Computed values

r2SCAN run on amorphous-phase Ta₅₀Si₂₀N₃₀, non-spin-polarized DFT, bonding tolerance of 0.45 Å on the covalent radii sum (remark: a learned potential made the glass) finished: ⟨d(N–Si)⟩ = 1.83 Å, mean Si–Si bond distance = 2.49 Å, ⟨d(N–Ta)⟩ = 2.17 Å, ⟨d(Si–Ta)⟩ = 2.73 Å, mean Ta–Ta bond distance = 3.19 Å